Calculated properties

When Sr2PO3N (Pnma) is calculated with HSE06, the theoretical electronic band gap is 5.2 eV.

We ran r2SCAN+rVV10 on Mg2HgCdSe4 (I-4) and found that its theoretical electronic band gap is 1.6 eV.

We ran r²SCAN on hexagonal TcOs (P-6m2, hexagonal) (without spin polarization) and found that its theoretical electronic band gap is 0.0 eV.

When orthorhombic MgSiN2 (Pna21) is calculated with evGW0, the theoretical electronic band gap is 6.5 eV. Experiment gives MgSiN2 (Pna21) a band gap of 5.6 eV (X-ray emission and absorption).